Computed values

Formula  Case  Theory  Remark  Result
Si(100)-(2×1), with one F on each dimer atom  etch step (*Ge)(*Si)SiF2 + F2(g) → (*Ge)SiF3 + *SiF (F2 breaking the Si-Si back bond; once the site has reacted with 1 F2; Ge in place of one of the site's Si neighbours), 1.18 nm² cell  HSE06-D3(BJ)//r²SCAN+rVV10  its k-points omit Γ, so the gap may be too wide  calculated band gap of the thin slab before the reaction step, including surface states 1.91 eV; E_HOMO − E_vac of the slab before reaction -7.09 eV; lowest unoccupied level of the slab relative to the vacuum level before reaction -5.18 eV; calculated HOMO–LUMO gap of the thin slab after the step (including surface states, any gaseous product removed) 2.08 eV; vacuum-aligned highest occupied level of the product slab, free of gaseous products -7.21 eV; lowest unoccupied energy level of the slab relative to vacuum after the reaction step and removal of any gaseous product -5.13 eV
amorphous SiO2 with 4.1 OH per nm²  etch step (*O)3SiF + CF2(g) → (*O)2SiF-CF2-*O (CF2 inserting into the Si-O back bond), at a site with one Si that starts bonded to F at 1.56, O at 1.61, O at 1.62 and O at 1.63 Å, whose 1.61 Å bond breaks, 1.45 nm² cell  HSE06-D3(BJ)//r²SCAN+rVV10  one patch of a glass that a learned potential made; one site of one small amorphous model; the surface is metastable, as it has a lower form  calculated band gap of the thin slab before the reaction step, including surface states 7.30 eV; E_HOMO − E_vac of the slab before reaction -9.00 eV; lowest unoccupied level of the slab relative to the vacuum level before reaction -1.70 eV; calculated band gap of the thin slab at the transition state, including surface states 5.80 eV; calculated post-reaction thin-slab bandgap (products adsorbed, surface states included) 7.33 eV